compound & space group & case & method & remark & result \\
\hline
Y3GaN & R-3m & - & r²SCAN & - & near-Fermi-level density of states (DOS, window half-width ≈ 0.4 eV) 0.364 states/eV per atom \\
Ca3Au2Zn2Sb4 & P-3m1 & Mg substituting for Ca (12-fold site), 1 in 9 & r²SCAN & - & near-Fermi-level density of states (DOS, window half-width ≈ 0.4 eV) 0.129 states/eV per atom \\
Ag-Sn compound AgSn5 & Fmmm & neutral vacancy on the Sn sublattice (VSn) (13-fold site), 24-atom supercell & HSE & - & near-Fermi-level density of states (DOS, window half-width ≈ 0.4 eV) 0.398 states/eV per atom \\
Ba-Ag-In compound BaAg3In4 & P4/mmm & - & HSE12 & - & near-Fermi-level density of states (DOS, window half-width ≈ 0.4 eV) 0.361 states/eV per atom \\
yttrium iron aluminum silicide Y3FeAl3Si2 & P-62m & Ga-on-Si substitution (GaSi), site fraction 1/6 & LDA & - & near-Fermi-level density of states (DOS, window half-width ≈ 0.4 eV) 0.571 states/eV per atom \\
FeRh4Si2 & R-3m & Ni substituting for Fe, 1 in 4 & HSE & - & near-Fermi-level density of states (DOS, window half-width ≈ 0.4 eV) 0.244 states/eV per atom; DOS spin polarization near EF -10.45 %; total spin magnetic moment of the cell 15.26 μB; maximum atom-resolved spin moment 3.594 μB \\
TaPt2Al5 & Fmmm & - & GGA-PBEsol & - & near-Fermi-level density of states (DOS, window half-width ≈ 0.4 eV) 0.322 states/eV per atom \\
MgGa5 & R32 & neutral Ga vacancy (next to 10 Ga and 2 Mg), 24-atom cell & GGA-PBEsol & - & near-Fermi-level density of states (DOS, window half-width ≈ 0.4 eV) 0.385 states/eV per atom \\
barium gold zinc germanide BaAuZn2Ge & I4mm & Ag-on-Au substitution (AgAu), site fraction 1/5 & r²SCAN & - & near-Fermi-level density of states (DOS, window half-width ≈ 0.4 eV) 0.362 states/eV per atom \\
hafnium zirconium cobalt silicide HfZrCoSi2 & C2/m & neutral C interstitial defect (C_{i}), 30-atom supercell & r²SCAN & - & near-Fermi-level density of states (DOS, window half-width ≈ 0.4 eV) 0.511 states/eV per atom \\
strontium rhodium germanide Sr2Rh5Ge4 & Fmmm & neutral Ge-on-Rh antisite (GeRh) (site 3 of 3), 33-atom supercell & r²SCAN & - & near-Fermi-level density of states (DOS, window half-width ≈ 0.4 eV) 0.382 states/eV per atom \\
S6Se2TaW3 & Pmm2 & - & OFR2 & - & near-Fermi-level density of states (DOS, window half-width ≈ 0.4 eV) 0.224 states/eV per atom \\
Mo-Ni compound MoNi5 & F-43m & vanadium-on-Mo substitution, 25% V doping & r²SCAN & - & near-Fermi-level density of states (DOS, window half-width ≈ 0.4 eV) 0.944 states/eV per atom \\
TaTi3Nb10Pd2 & Pmmm & - & GGA-PBEsol & - & near-Fermi-level density of states (DOS, window half-width ≈ 0.4 eV) 1.329 states/eV per atom; excess enthalpy over a mechanical mixture of I4/mmm Ta2Nb5Pd and I4/mmm Ti2Nb5Pd 1.250 meV atom⁻¹ \\
Ca-Ni-Cu compound CaNiCu4 & P-6m2 & neutral Ca interstitial (Ca_{i}), 36-atom supercell & r²SCAN & - & near-Fermi-level density of states (DOS, window half-width ≈ 0.4 eV) 0.386 states/eV per atom \\
Mg-Ir-Zn compound Mg3IrZn8 & P3m1 & neutral Zn-on-Mg antisite (ZnMg) (next to 3 Ir, 1 Mg and 12 Zn), 36-atom supercell & r²SCAN & - & near-Fermi-level density of states (DOS, window half-width ≈ 0.4 eV) 0.250 states/eV per atom \\
Ca-Y-Pd compound CaY2Pd & P4/mmm & neutral vacancy on the Pd sublattice (VPd), 32-atom supercell & optB88-vdW & - & near-Fermi-level density of states (DOS, window half-width ≈ 0.4 eV) 1.200 states/eV per atom \\
Hf2CuSi4 & Cmcm & - & HSE & - & near-Fermi-level density of states (DOS, window half-width ≈ 0.4 eV) 0.201 states/eV per atom \\
V-Ru compound V2Ru & P-3m1 & neutral vacancy on the vanadium sublattice (v_{V}) (next to 5 Ru and 9 V), 36-atom supercell & HSE & doubtful: the average over energy may be far from the value at the Fermi level itself, and can even change the other way & near-Fermi-level density of states (DOS, window half-width ≈ 0.4 eV) 0.472 states/eV per atom \\
yttrium gold silicide YAuSi & P63/mmc & - & r²SCAN & - & near-Fermi-level density of states (DOS, window half-width ≈ 0.4 eV) 0.388 states/eV per atom \\
Ti-Rh-Ni compound TiRh2Ni & P4/mmm & - & r2SCAN+rVV10 & - & near-Fermi-level density of states (DOS, window half-width ≈ 0.4 eV) 0.829 states/eV per atom \\
Hf5Se9Te & P3m1 & Br-on-Se substitution (BrSe) (site 1 of 9), site fraction 1/27 & rVV10 & - & near-Fermi-level density of states (DOS, window half-width ≈ 0.4 eV) 0.248 states/eV per atom \\
NbS3SeW & P21/m & - & MS1 & - & near-Fermi-level density of states (DOS, window half-width ≈ 0.4 eV) 0.422 states/eV per atom \\
Ti-Mo-Ni compound Ti4MoNi & P4/mmm & - & GGA-PBEsol & - & near-Fermi-level density of states (DOS, window half-width ≈ 0.4 eV) 1.346 states/eV per atom \\
Al9Cr16Si2 & Imm2 & middle pair & LDA & - & near-Fermi-level density of states (DOS, window half-width ≈ 0.4 eV) 0.786 states/eV per atom \\
Au-Zn-Sn compound Au2Zn3Sn2 & P63/mmc & - & HISS & - & near-Fermi-level density of states (DOS, window half-width ≈ 0.4 eV) 0.282 states/eV per atom \\
MgRh2In & Cmcm & - & SCAN+rVV10 & - & near-Fermi-level density of states (DOS, window half-width ≈ 0.4 eV) 0.325 states/eV per atom \\
MoAl5 & C2/c & - & r2SCAN+SOC & - & near-Fermi-level density of states (DOS, window half-width ≈ 0.4 eV) 0.252 states/eV per atom \\
D022 vanadium trialuminide & I4/mmm & Ca-on-vanadium substitution (Ca_{V}), site fraction 1/9 & r²SCAN & - & near-Fermi-level density of states (DOS, window half-width ≈ 0.4 eV) 0.284 states/eV per atom \\
calcium zinc germanide CaZn4Ge3 & P4/mmm & neutral vacancy on the Ca sublattice (VCa), 32-atom supercell & r2SCAN+D3(BJ) & - & near-Fermi-level density of states (DOS, window half-width ≈ 0.4 eV) 0.195 states/eV per atom \\
Sc-V-Ru compound Sc3VRu4 & R-3m & W-on-vanadium substitution (W_{V}), site fraction 1/4 & r²SCAN & - & near-Fermi-level density of states (DOS, window half-width ≈ 0.4 eV) 0.528 states/eV per atom \\
Ru-Sn compound Ru5Sn7 & I4mm & Si-on-Sn substitution (SiSn) (site 3 of 3), site fraction 1/21 & r²SCAN & - & near-Fermi-level density of states (DOS, window half-width ≈ 0.4 eV) 0.656 states/eV per atom \\